Calculated properties

DFT (r2SCAN) predicts that a dilute Pd dopant in niobium boride (Nb3B4) (space group Immm) has a heat of solution of Pd on B's site of 2.65 eV, a heat of solution of Pd on B's site at saturation of 2.91 eV and a change of volume by one atom of Pd on B's site of 13.5 Å³.